compound; case; functional; remark; Pt 4f core-level shift (CLS) referenced to the mean binding energy within the electrode in the absence of the defect [eV]
amorphous HfO2 between Pt(111) electrodes; "Pt atom (bonded to 1 O at 2.00 Å and 9 Pt at 2.61 to 2.99 Å; bonded to the added O; 2.3 Å into the electrode from the electrode's outer plane) at interstitial O (2.9 Å into the electrode from the electrode's outer plane) in a stack"; r2SCAN ΔSCF; "atoms' shifts narrowly missed their lab check; one small model of the interface; the stack has a lower, rebuilt form; includes a wider rearrangement of the stack"; 0.47